Calculated properties

a free-standing (101) film of 6 cation layers cut from tetragonal (P42/nmc) HfO2, indexed on a 3.6 × 3.6 × 5.2 Å cell, bare, doped with 1 Be for Hf and 1 O vacancy per 45 Å² cell, dopants in the outermost cation layer / r2SCAN+rVV10 (remark: not checked against measurements; the doped film is only metastable) / solution energy (taking up wurtzite BeO and giving off monoclinic HfO2): 1.014 eV per Be / ΔE_vac(doped) − ΔE_vac(undoped) with ΔE_vac taken as dopant-side face minus far face: 0.08 eV